DFT results

| Formula | Method | Remark | Work of separation (WoS) [J/m^2] |
|---|---|---|---|
| P63/mcm Ta5N6(0001) on P-31m SrSb2O6(11-20), fit 3 | r2SCAN+rVV10 | this method failed a lab check: work of separation | 3.84 |